First-principles data

According to r2SCAN+rVV10 with HSE06 band edges, the TbHg(111)/Se(10-10) interface (remark: this method failed a lab check: a barrier's change between two metals on one substrate; 4f levels left out) has an n-type SBH of 0.454 eV and a p-type SBH of 1.12 eV.
According to r2SCAN+rVV10 with HSE06 band edges, Fm-3m Pt(100) on P4/nmm PrSF(001) (remark: this method failed a lab check: a barrier's change between two metals on one substrate; 4f levels left out) has an n-type SBH of -0.0213 eV and a p-type SBH of 2.10 eV.
According to r2SCAN+rVV10 with HSE06 band edges, P4/mbm Nb3Si2(100) on I41/a CaWO4(101) (remark: this method failed a lab check: a barrier's change between two metals on one substrate) has an n-type SBH of 0.597 eV and a p-type SBH of 4.98 eV.
At the r2SCAN with HSE06 band edges level, ErSb on Cd₂SeTe(110) (remark: this method failed a lab check: a barrier's change between two contacts on one III–V crystal; this method failed a lab check: a barrier's change between two nitrides or other such compounds on Si or Ge; 4f levels left out) shows an n-type SBH of -0.310 eV and a p-type SBH of 1.41 eV.